Simulation summary

MgCr₂Sb₂(PO₄)₄ in P1̄; r2SCAN+U; mean Bader charge (Mg) 1.78 e; mean Bader charge (Cr) 1.56 e; mean Bader charge (Sb) 2.10 e; mean Bader charge (P) 3.86 e; mean Bader charge (O) -1.53 e
Cs₃PaS₈ in I4̄2m; r2SCAN+rVV10; mean Bader charge (Cs) 0.83 e; mean Bader charge (Pa) 2.29 e; mean Bader charge (S) -0.60 e
MnCr₂Se₄ in Fd3̄m; DFT (r2SCAN); mean Bader charge (Mn) 1.15 e; mean Bader charge (Cr) 1.28 e; mean Bader charge (Se) -0.93 e
Ba3Co2RuO9 in Cm; r2SCAN+U; mean Bader charge (Ba) 1.63 e; mean Bader charge (Co) 1.56 e; mean Bader charge (Ru) 2.03 e; mean Bader charge (O) -1.11 e
CsRbTiO₃ in C2/c; DFT (r2SCAN); mean Bader charge (Cs) 0.84 e; mean Bader charge (Rb) 0.83 e; mean Bader charge (Ti) 2.23 e; mean Bader charge (O) -1.30 e
RbKZnH₄ in Cmcm; DFT (r2SCAN); mean Bader charge (Rb) 0.81 e; mean Bader charge (K) 0.82 e; mean Bader charge (Zn) 0.61 e; mean Bader charge (H) -0.56 e
W₃MoSe₄S₄ in P6̄m2; r2SCAN+rVV10; mean Bader charge (W) 1.26 e; mean Bader charge (Mo) 1.33 e; mean Bader charge (Se) -0.57 e; mean Bader charge (S) -0.71 e
K₇O₂BrCl₂ in I4/mmm; r2SCAN+rVV10; mean Bader charge (K) 0.80 e; mean Bader charge (O) -1.52 e; mean Bader charge (Br) -0.85 e; mean Bader charge (Cl) -0.88 e
Ti₂AuIn in Pmmn; DFT (r2SCAN); mean Bader charge (Ti) 1.06 e; mean Bader charge (Au) -1.67 e; mean Bader charge (In) -0.46 e
Cs₂NaFeH₆ in P3̄m1; DFT (r2SCAN); mean Bader charge (Cs) 0.80 e; mean Bader charge (Na) 0.82 e; mean Bader charge (Fe) 0.71 e; mean Bader charge (H) -0.52 e
Ti₄TaPd₃ in Pmmm; DFT (r2SCAN); mean Bader charge (Ti) 1.21 e; mean Bader charge (Ta) -0.74 e; mean Bader charge (Pd) -1.36 e
CsTl2NpBr8 in P2/m; r2SCAN+U; mean Bader charge (Cs) 0.86 e; mean Bader charge (Tl) 0.80 e; mean Bader charge (Np) 2.18 e; mean Bader charge (Br) -0.58 e
AgZnScCl₆ in P3̄1c; DFT (r2SCAN); mean Bader charge (Ag) 0.68 e; mean Bader charge (Zn) 1.24 e; mean Bader charge (Sc) 2.02 e; mean Bader charge (Cl) -0.66 e
C12H10Ho2O16 in P-1; r2SCAN+rVV10; mean Bader charge (Ho) 2.35 e; mean Bader charge (H) 0.53 e; mean Bader charge (C) 0.87 e; mean Bader charge (O) -1.28 e
TaBS in R3̄m; r2SCAN+rVV10; mean Bader charge (Ta) 1.72 e; mean Bader charge (B) -0.86 e; mean Bader charge (S) -0.87 e
CsCaZrF₇ in Cmcm; DFT (r2SCAN); mean Bader charge (Cs) 0.94 e; mean Bader charge (Ca) 1.71 e; mean Bader charge (Zr) 2.89 e; mean Bader charge (F) -0.79 e